Calculations on CdSe/ZnSe₁₋ₓTeₓ (x = 0.5), coherently strained to (001)-oriented ZnTe with HSE06+SOC yield a computed band gap of CdSe of 1.38 eV and a computed band gap of ZnSe₀.₅Te₀.₅ of 1.80 eV.

With HSE06+SOC, we obtain for GaN/InₓAl₁₋ₓN (x = 0.375), coherently strained to (0001)-oriented In₀.₃₇₅Al₀.₆₂₅N a computed band gap of GaN of 2.85 eV and a computed band gap of In₀.₃₇₅Al₀.₆₂₅N of 2.85 eV.